Formula & Space group & System & Theory & Remark & Result \\
\hline
trigonal Ni$_{3}$Au$_{2}$CuSn$_{6}$ & P$\bar{3}$m1, no. 164 & (10$\bar{1}$0) surface plane, 10.6 Å thick & DFT-PBEsol & - & vacuum work function 4.42 eV \\
tetragonal BaPt$_{4}$Si$_{4}$ & I4/m, no. 87 & (001) surface plane, 4.6 Å thick & MS0 & doubtful: it includes the strain energy of another functional's geometry & E$_{surf}$ 1.15 J/m^2 \\
tetragonal MgTaOs$_{2}$ & P4/mmm, no. 123 & - & DFT (r2SCAN) & - & lattice parameter along the a axis 3.150 Å; unit cell dimension c 6.228 Å; density ρ 15.74 g cm⁻³; average nearest-neighbor distance 2.708 Å; average distance d$_{avg}$ from Ta to the 8 nearest atoms 2.698 Å \\
La3RhSe2 & I4/mmm & (110) surface, 12.1 Å film & HSEsol & - & calculated band gap 0.00 eV \\
rhombohedral ordered GeS$_{0.4}$Se$_{0.4}$Te$_{0.2}$ & R3m, no. 160 & - & hybrid DFT (HSE06) & - & lattice parameter along the a axis 3.916 Å; unit cell dimension c 52.28 Å; density ρ 5.114 g cm⁻³; average nearest-neighbor distance 2.625 Å; shortest nearest-neighbor distance 2.547 Å \\
Rb2KTcO4 & I-4 & (100) surface, 12.7 Å film & hybrid DFT (HSE06) & - & calculated minimum direct band gap 1.846 eV \\
La2Pd4Zn3In & P-4m2 & neutral La interstitial, 30-atom cell & DFT-PBEsol & - & density of states within about 0.4 eV of the Fermi energy 0.568 states/eV per atom \\
tetragonal Ag$_{2}$ZnIn & I4/mmm, no. 139 & (100) surface plane, 6.2 Å thick & DFT (LDA) & - & calculated band gap 0.00 eV \\